At the optB88-vdW level, substitutional Zr on the Al site (ZrAl) in 3C-AlN (on 1 of 27 sublattice sites) (remark: doubtful: it includes the strain energy of another functional's geometry) shows an energy of substitution of 2.49 eV.
At the MACE-MPA-0 (machine-learned potential) level, substitutional Ga on the Al site (GaAl) in antiperovskite AlLa3N (Pm-3m) (on 1 of 8 sublattice sites) shows an energy of substitution of -0.34 eV.
At the WC level, substitutional Cu on the Co site (CuCo) in CoHfSi (P4/nmm) (on 1 of 8 sublattice sites) (remark: doubtful: it includes the strain energy of another functional's geometry) shows an energy of substitution of 0.95 eV.
According to DFT-r2SCAN, substitutional As on the Al site (AsAl) (12-fold site) in ε-Al8Fe5 (on 1 of 16 sublattice sites) has an energy of substitution of 1.02 eV.